Simulation summary

| compound | symmetry | case | functional | remark | result |
|---|---|---|---|---|---|
| Ge$_{2}$Te$_{5}$ | C2/m | - | HSE06 hybrid DFT | - | a-axis lattice constant 14.10 angstrom; b 4.148 angstrom; c-axis lattice parameter 9.767 angstrom; mass per unit volume 5.631 g/cm^3; average nearest-neighbor distance 2.735 angstrom; angle β between the conventional lattice vectors a and c 126.1 degrees |
| tetrataenite (FeNi) | - | - | MEAM (force field) | - | energy relative to the CsCl-type phase -74.17 meV/atom |
| Sc3PtGa5 | P-62m | - | SCAN+rVV10 | - | mean density of states in a window of roughly ±0.2 eV centred on E$_{F}$ 0.225 states/eV per atom |
| AgCuAu$_{2}$Sn$_{2}$ | Immm | +2% uniaxial strain along [100], other dimensions held | DFT (PBEsol) | - | mean density of states in a window of roughly ±0.2 eV centred on E$_{F}$ 0.335 states/eV per atom; strain-induced change in total energy 2.650 meV/atom; σ$_{uniaxial}$ (tensile > 0) 2.428 GPa |
| strontium iron niobate | C2/m | - | DFT-LDA | not the ground state; doubtful: it includes the strain energy of another functional's geometry | E$_{f}$ -2.86 eV/atom |
| Pt$_{2}$NiAl$_{3}$ | P$\bar{4}$m2 | at 16 GPa | r2SCAN meta-GGA | - | mean density of states in a window of roughly ±0.2 eV centred on E$_{F}$ 0.439 states/eV per atom |
| Nb$_{2}$MoS$_{6}$ | - | two-dimensional (2D) nanosheet | GFN1-xTB (tight binding) | - | mean density of states in a window of roughly ±0.2 eV centred on E$_{F}$ 1.315 states/eV per atom |
| lead(II) oxide | Pmn2$_{1}$ | - | r²SCAN+rVV10 | - | G$_{Hill}$ 9.82 GPa; modulus of elasticity (Hill average) 26.36 GPa; VRH Poisson's ratio 0.343 |
| Zr$_{2}$TiS$_{3}$Se$_{3}$ | R3 | -1% uniaxial strain along [11-20] | HSE06+D3 | - | calculated VBM–CBM gap 0.84 eV |
| GaIn$_{4}$P$_{2}$As$_{3}$ | R3m | - | r2SCAN meta-GGA | - | E$_{f}$ -0.38 eV/atom |
| CoPt$_{2}$Pd$_{5}$ | I4/mmm | no spin | DFT (PBEsol) | - | atomic volume 14.1 Å3/atom |
| Ti2Co4CuNi | P4/mmm | at 10 GPa | PET-OMat-S (machine-learned potential) | - | atomic volume 11.1 Å3/atom |